{"compound": "Mg segregated at the Σ9 (221)[1-10] symmetric tilt grain boundary in bcc Mo", "system": "Mo-site substitution, d = 2.3 Å from the GB plane, GB area per solute 0.89 nm²", "method": "DFT (r2SCAN)", "remark": "this method missed its lab check", "segregation energy ΔE_seg from a bulk Mo substitutional site (negative if bound) [eV]": -0.45}
{"compound": "Ta at the coincidence interface of Mo(110) with TiN(001)", "system": "substituting on the most open Mo site, one solute atom per 0.84 nm², matched at 12:10 surface cells, rotated by 26.2°, TiN strained by -1.9% and -4.1%", "method": "DFT (r2SCAN)", "remark": "not checked against measurements; an idealized interface, with no sites tried inside the TiN", "segregation energy ΔE_seg from a bulk Mo substitutional site (negative if bound) [eV]": 0.04}
{"compound": "interfacial Ti at coincident Mo(110)/Ru(0001)", "system": "one solute per 1.05 nm² of interface, lattice-matched at 15:16 surface cells with a 24.7° twist, mismatch strain of 3% and 0.9% taken up by Ru", "method": "RPBE", "remark": "not checked against measurements; an idealized interface, with no sites tried inside the Ru", "lowest segregation energy, referenced to a substitutional site in bulk Mo (negative values favour segregation) [eV]": -0.07}